Calculated properties

r2SCAN with semicore states predicts that an O atom (bonded to 4 In at 2.18 to 2.23 Å) in amorphous In-Ga oxide (In:Ga = 3:1) (defect-free, quenched sample 7) (remark: such values missed their lab check; a learned potential made the glass) has an oxygen-17 quadrupolar coupling C_Q of 2.61 MHz.
RPBE//rev-vdW-DF2 predicts that the decomposition of SiHI* into SiI* and H* over Si/Ti-terminated TiSi₂(131) in the C54 phase (lattice constants ordered a < b < c) (remark: not checked against measurements) has a Δ_rE for separately adsorbed species of -0.02 eV.
RPBE ΔSCF on r2SCAN+rVV10 geometries predicts that a surface Pd atom (bonded to 9 Pd, and to In of the adsorbate; level with the adsorbate-free surface's top heavy atom; one of 3 alike) beside reacted InMe3 (split into CH3In (on Pd) and 2 × CH3 (on Pd)) on bare Pd(111) (coverage 0.95 per nm²) (remark: its lab check passed, but had no case like this; other products may be lower) has a Pd 3d5/2 core-level binding energy relative to E_F (calibrated against one experimental peak) of 335.24 eV and a Pd 3d5/2 binding energy shift relative to the substrate peak of 0.15 eV.
rev-vdW-DF2 predicts that the reaction Rh(MeCp)(chd)* → Rh(chd)* + (MeCp)* on Rh(211) precovered with 7.9 NH per nm² (1.78 nm² cell, chd: 1,3-cyclohexadiene) (remark: this method missed its lab check on clean surfaces' barriers; getting through the layer probably has a higher barrier) has an activation energy from the adsorbed reactant of 0.77 eV and an E_TS − E(gas-phase reactant) of -0.23 eV.